DFT results

Calculations on the (20-1) surface plane of thallium aluminum sulfide (TlAlS2) (C2/m, no. 12) with r2SCAN meta-GGA yield a semilocal ionisation energy of 6.03 eV and a semilocal electron affinity of 3.15 eV. With r2SCAN meta-GGA, we obtain for barium platinum silicide (BaPtSi) (P2_13, no. 198) a volume of 24.8 Å³/atom. With r2SCAN meta-GGA, we obtain for copper zinc sulfide (Cu2Zn2S3) (P3m1, no. 156) a density of 4.75 g/cm³, an energy above competing phases of 142 meV/atom, a cohesive energy of 3.31 eV/atom and a states at Fermi level of 0.03 per eV per atom. Calculations on potassium nickel hydride (K2NiH4) (I4/mmm, no. 139) with r2SCAN meta-GGA yield a density of 1.94 g/cm³, an energy above competing phases of 6 meV/atom and a cohesive energy of 2.50 eV/atom.